Calculated properties

## rutile SnO₂, Hg_Sn, charge -1, spin 1/2, about C2h symmetry, nucleus: Hg with 6 O at 2.14 to 2.31 Å, part of the defect and with the most spin
HSE06 hybrid DFT results
remark: the isotropic part lacks core polarization
A_iso(¹⁹⁹Hg): -1667 MHz
anisotropic ¹⁹⁹Hg hyperfine constant b (A∥ = a + 2b): -168 MHz

## β-Si₃N₄, Hg_Si, charge 0, spin 1, about Cs symmetry, nucleus: Hg with 4 N at 2.04 to 2.16 Å, part of the defect, 2.16 Å from the atom with the most spin
r2SCAN on HSE06 geometries results
remark: the isotropic part lacks core polarization
A_iso(¹⁹⁹Hg): -378 MHz
anisotropic ¹⁹⁹Hg hyperfine constant b (A∥ = a + 2b): 41.7 MHz